First-principles data

At the rev-vdW-DF2 level, RhCl(PF₃)* → Rh(PF₃)* + Cl* on Rh(111) (remark: this method missed its lab check) shows an Ea from the adsorbed reactant of 0.38 eV.
According to rev-vdW-DF2, the reaction Ni(CO)4* → Ni(CO)3* + CO* on Al/Ni-terminated NiAl(110) precovered with 3.2 CH3 per nm² (lateral cell area: 0.94 nm²) (remark: this method missed its lab check on clean surfaces' barriers; it may split as it lands) has an Ea from the adsorbed reactant of 0.09 eV.
At the r²SCAN+rVV10//rev-vdW-DF2 level, CH₃C(CH)CHC(CH)CH₃* → CH₃C(C)CHC(CH)CH₃* + H* on Ru(101̄5) (remark: the same calculation in rev-vdW-DF2 missed its lab check) shows an Ea from the adsorbed reactant of 0.25 eV.
At the RPBE//rev-vdW-DF2 level, CHCO* → CHC* + O* on Ir(111) shows an Ea from the adsorbed reactant of 2.25 eV.